First-principles data

crystal & space group & theory & remark & result \\
\hline
ordered In$_{0.5}$Ga$_{0.25}$Al$_{0.25}$Te & C2 & r2SCAN+rVV10 & elastically unstable & C$_{44}$ -20.8 GPa; C$_{55}$ 8.8 GPa; C$_{66}$ 22.4 GPa; C$_{15}$ 0.7 GPa; C$_{25}$ 0.6 GPa; C$_{35}$ 1.5 GPa \\
AlRh$_{2}$Zr$_{2}$ & Immm & r²SCAN & - & density of states at the Fermi energy 0.77 per eV per atom \\
AgCl$_{6}$LuTl$_{2}$ & P-1 & r2SCAN+rVV10 & - & E above hull 11 meV per atom; cohesive energy of the solid 3.73 eV atom⁻¹; crystal density 5.51 g/cm^3; formation energy with SOC -1.654 eV atom⁻¹ \\
Cd(CH$_{4}$N$_{2}$S)$_{2}$(SCN)$_{2}$·2H$_{2}$O & P-1 & r2SCAN+rVV10 shifted to the HSE06 gap & - & n(589 nm) at 27° from the b axis 1.69; refractive index at 589 nm at 36° to the c axis 1.83; refractive index at 589 nm in a direction 28° from the a axis 2.09 \\
C6H6NO8PrS & P-1 & HSE06 & 4f levels left out & calculated direct band gap 4.13 eV \\
C$_{16}$H$_{13}$ClOS & Cc & r2SCAN+rVV10 & - & C$_{46}$ 0.3 GPa \\
GeSrZn & P6$_{3}$/mmc & r²SCAN & - & λ at the reflectance dip 410 nm; reflectance at the dip 34 % \\
K2Ba3I8 & C2/m & r2SCAN+rVV10 & - & calculated direct band gap with SOC 4.16 eV \\
Ba$_{3}$Mg$_{7}$Zn$_{4}$ & C2/m & r²SCAN & - & average QTAIM charge of Ba 1.04 e; average QTAIM charge of Mg 0.79 e; average QTAIM charge of Zn -2.17 e \\
As$_{2}$Ir$_{2}$Sr & I4/mmm & r²SCAN & - & interband ε$_{2}$ at 0.5 eV 6.4; interband ε$_{2}$ at 0.75 eV 11; interband ε$_{2}$ at 1 eV 11; interband ε$_{2}$ at 1.25 eV 12; interband ε$_{2}$ at 1.5 eV 12; interband ε$_{2}$ at 2 eV 12 \\
BiHoI$_{6}$ & C2 & r2SCAN+rVV10 & - & m$_{h}$* (⊥ bc plane) 1.1 m0; effective hole mass along the crystallographic c axis 1.7 m0; m$_{h}$* along b 2.2 m0 \\
K3BiPu3Se8 & R-3m & r2SCAN+rVV10 & - & avg. Bader vol. (K) 21.9 Å^3; avg. Bader vol. (Bi) 24.2 Å^3; avg. Bader vol. (Pu) 21.1 Å^3; avg. Bader vol. (Se) 38.6 Å^3 \\
Ba$_{7}$Bi$_{3}$O$_{2}$ & I4/mmm & r2SCAN+rVV10 & - & interband ε$_{2}$ at 0.5 eV 12; interband ε$_{2}$ at 0.75 eV 5.9; interband ε$_{2}$ at 1 eV 2.7; interband ε$_{2}$ at 1.25 eV 1.2; interband ε$_{2}$ at 1.5 eV 0.95; interband ε$_{2}$ at 2 eV 4.8 \\
C$_{5}$H$_{8}$N$_{2}$ & P2$_{1}$/c & r2SCAN+rVV10 & - & modulus of rigidity 5.4 GPa; Young's modulus E 13.9 GPa; Poisson coefficient 0.30; crystal density 1.24 g/cm^3; bulk modulus 11.2 GPa; universal elastic anisotropy (A$_{U}$) 1.2 \\
Fe2(TeO3)3 & Pnma & HSE06 & - & calculated bandgap 3.16 eV \\
Ga$_{9}$ScY$_{2}$ & P4/mmm & r²SCAN & - & bare conduction-electron plasma energy E$_{p}$ 6.38 eV; lowest principal unscreened plasma frequency 6.33 eV; lowest plasmon energy 14.33 eV; plasmonic figure of merit −ε′/ε″ at 633 nm 0.35; solar absorptance of an opaque sample 29 %; VLT (10 nm film) 12 % \\
SrYB12 & P4/mmm & r²SCAN & - & CIE L* 51; CIE a* -5; yellowness (b*) -15; CIELAB chroma C* 15 \\
C10H13ClN4O & Cc & r2SCAN+rVV10 & - & E above hull 216 meV per atom; cohesive energy of the solid 4.68 eV atom⁻¹; crystal density 1.54 g/cm^3 \\
NaCa2EuF8 & I4/mmm & r2SCAN shifted to the HSE06 gap & - & absorption threshold for vertical transitions at α = 1 μm⁻¹ 6.89 eV; calculated onset–gap separation (E$_{onset}$ − E$_{gap}$) 1.57 eV; absorption threshold for vertical transitions at α = 10 μm⁻¹ 8.85 eV; direct optical absorption coefficient α at λ = 589 nm 0.00 per μm; limiting efficiency of a 0.5-micrometre-thick solar cell based on the direct absorption spectrum 0.0 % \\
Hf$_{4}$O$_{12}$Pd$_{3}$Sr & Im-3 & r²SCAN & - & EFG asymmetry parameter η at the O site 0.35; unsigned quadrupole coupling constant (QCC) of O 4.38 MHz; highest NQR transition frequency for O 1.29 MHz \\
AgCaLaSn & F-43m & r²SCAN & - & avg. Bader vol. (Ca) 15.2 Å^3; avg. Bader vol. (La) 25.1 Å^3; avg. Bader vol. (Ag) 31.5 Å^3; avg. Bader vol. (Sn) 41.0 Å^3 \\
Al$_{2}$Au$_{4}$Mg$_{3}$ & C2/m & r²SCAN & - & formation enthalpy -0.52 eV atom⁻¹ \\
DyAuAl & Pnma & r²SCAN & - & electronic density of states N(E$_{F}$) with SO coupling 0.51 per eV per atom \\
Cu2CoTi3S8 & R-3m & r²SCAN & - & compression modulus 100 GPa \\